DFT results

According to DFT-PBEsol, tetragonal Co1 Cu1 O1 Pd2 (P4/mmm) (remark: doubtful: the cell and its end members may not have kept one structure) has a mixing enthalpy with respect to Pm-3m Pd3CuO and Pm-3m Co3CuO of -31.17 meV atom⁻¹.